Simulation summary

We ran r²SCAN+D3(BJ)+SOC on a neutral aluminum vacancy (site 4 of 6) in Al11 Re4 [P-1] (cell size N_atoms = 30) and found that its density of states within about 0.4 eV of the Fermi level is 0.346 states/eV per atom.

We ran HSE06 hybrid DFT on the Hf2 Mo1 N2 Ti1(010) surface [Amm2] (11.2 Å thin film) (remark: doubtful: it includes the strain energy of another functional's geometry) and found that its surface energy is 2.61 J/m2.

We ran r2SCAN meta-GGA on the Al1 Ta2 W1(110) surface [P4/mmm] (7.0 Å thin film) and found that its density of states within about 0.2 eV of the Fermi level is 0.686 states/eV per atom.

When Al3 Ga1 In1 P5 [Cm] is calculated with r²SCANh, the calculated widest gap near the Fermi level is 1.953 eV and the calculated gap between filled and empty levels is 1.953 eV.

We ran PBEsol+DMFT on a (100) slab of Ba1 Fe1 Mn1 P2 (thickness ~8 Å, Co replacing the outermost Mn atoms) and found that its largest lasting moment of a d shell in the paramagnet is 1.780 μB and its largest instantaneous moment of a d shell is 2.264 μB.

We ran DFT (PBEsol) on indium-site iron (site 2 of 2) in super-Cmcm indium antimonide (1 of 12 replaced) and found that its lattice constant a is 5.964 Å, its lattice constant b is 6.182 Å, its lattice constant c is 17.23 Å, its mean distance from the doped site to its 8 nearest neighbours is 3.055 Å and its change in volume per atom is -2.814 %.

We ran DFT (PBEsol) on the Mo4 Pt1 Ta5(101) surface [P4/mmm] (6.3 Å thin film) and found that its calculated band gap is 0.00 eV.

When a neutral Al vacancy (2-fold site) in CoAl3 [P42/mnm] (32-atom cell, Al-rich) is calculated with DFT-LDA (remark: doubtful: it includes the strain energy of another functional's geometry), the formation energy is 1.51 eV.

We ran BEEF-vdW on Al1 B4 Ca2 Ga3 O14 [R3] and found that its mean electron effective mass is 0.64 m_e.

When Ca5SbP2 [I4/mcm] is calculated with DFT-LDA, the density of states within about 0.4 eV of the Fermi level is 0.289 states/eV per atom.

When NaTlCl4 [I41/a] is calculated with DFT (PBEsol) (remark: doubtful), the hole mass (harmonic mean over directions) is 2.884 m_e.

We ran MS-PBEl on a neutral Mg-on-Si antisite (site 1 of 2) in Mg2Si [P-62m] (54-atom cell, Mg-rich) (remark: doubtful: it includes the strain energy of another functional's geometry) and found that its formation energy is 1.93 eV.

When Zr substituting for Sc in LaScZn4 [F-43m] (1 in 4) is calculated with DFT (PBEsol), the density of states within about 0.4 eV of the Fermi level is 0.724 states/eV per atom.

We ran r2SCAN meta-GGA on the S4 Sn1 V1(110) surface [Imma] (7.4 Å thin film) and found that its work function is 5.82 eV.

When a neutral O interstitial in PbC4O4 [I41/amd] (36-atom cell) is calculated with r²SCAN+rVV10, the net spin moment of the cell is 2 μB and the largest spin moment on one atom is 1.568 μB.

We ran r2SCAN meta-GGA on a neutral Ti vacancy in TiRh2Pd [P4/mmm] (32-atom cell) and found that its density of states within about 0.4 eV of the Fermi level is 0.894 states/eV per atom.